Calculated properties

Bi2Sr3O8 in R-3m; DFT-r2SCAN; volume per atom: 16.9 A^3/atom
HfSi7 in Fm-3m; DFT-PBEsol; volume per atom: 14.7 A^3/atom
PNO in Cc, +3% biaxial strain in the (001) plane; DFT-HSE06; calculated VBM–CBM gap: 6.58 eV
Cu2LaMg in P63/mmc; HISS; electronic DOS in a window of about ±0.2 eV centered on the Fermi energy: 0.619 states/eV per atom
Mo3V3Ge2Si in P-62m; SevenNet-0 (machine-learned potential); c44: 50.85 GPa; Poisson's ratio (Hill): 0.413; polycrystalline P-wave velocity: 5.614 km/s; polycrystalline transverse sound velocity: 2.161 km/s; Debye temperature ΘD from the average sound velocity: 297.5 K
AlCa3N3 in P4/mmm; PET-MAD-S 1.6 (machine-learned potential); c44: 36.33 GPa; Poisson's ratio (Hill): 0.260; polycrystalline P-wave velocity: 6.935 km/s; polycrystalline transverse sound velocity: 3.948 km/s; Debye temperature ΘD from the average sound velocity: 516.9 K
TaVIr6Al4 in I4/mmm, -1.2% uniaxial strain along [001]; DFT-PBEsol; calculated VBM–CBM gap: 0.00 eV
NiMoW2 in P4/mmm; PET-OMat-S (machine-learned potential); isotropic shear modulus μ (Hill approximation): 66.54 GPa; Hill-averaged Young's modulus: 184.0 GPa; c11: 292.5 GPa; c12: 236.9 GPa; c13: 250.9 GPa; c33: 283.1 GPa
Ga2AlRb3O6 in C2/m; DFT-HSE06; calculated minimum direct band gap: 5.110 eV
MoWHfTa in F-43m; DFT-PBEsol (remark: without LO-TO splitting); highest-frequency Γ mode without LO–TO splitting: 198 cm⁻¹
InPt4Cd3 in I4/mmm; DFT-PBEsol; bulk modulus B: 170 GPa
AlGaZn2La in Imm2; WC (remark: doubtful: it includes the strain energy of another functional's geometry); enthalpy of formation: -0.50 eV atom⁻¹
Rb6Fr2Te3Se in Fmm2; DFT-r2SCAN; harmonic mean of the directional hole effective masses: 1.900 m_0; highest zone-center phonon frequency of the computed cell: 94.61 cm⁻¹; mixing enthalpy with respect to P-4m2 FrRb3Te2 and P-4m2 FrRb3Se2: 4.251 meV/atom
AgSr2As in Fm-3m; DFT-r2SCAN; min. optical phonon freq. at Γ (imag. as negative): 75.07 cm⁻¹
Ge2SSeTe2 in P3m1, using the Hf2SSeTe2 cell parameters; DFT (LDA); electronic DOS in a window of about ±0.2 eV centered on the Fermi energy: 0.618 states/eV per atom
Zr3HfF8 in R3m; v2-sregTM; average electron effective mass: 0.98 m_0